Computed values

## Al2RuFe (space group P2/m)
r2SCAN results
log moment slope with log volume: 1.41
hydrostatic bulk modulus: 159 GPa

## Cs2RbSmF6 (space group P21/c)
r2SCAN results
volume: 23 Å³ per atom

## Zn2Pt5Pd2 (space group C2/m)
r2SCAN results
electrons per atom (filled shells, Pd 4d): 9.3
band centre from the Fermi level (filled shells, Pd 4d): -2.82 eV
electrons per atom (filled shells, Pt 5d): 9.1
band centre from the Fermi level (filled shells, Pt 5d): -3.11 eV
electrons per atom (filled shells, Zn 3d): 10
band centre from the Fermi level (filled shells, Zn 3d): -7.15 eV

## C16H10Cl4O6Zn (space group P-1)
r2SCAN+rVV10 results
mean Bader charge (Zn): 1.40 e
mean Bader charge (H): 0.09 e
mean Bader charge (C): 0.37 e
mean Bader charge (O): -1.23 e
mean Bader charge (Cl): -0.23 e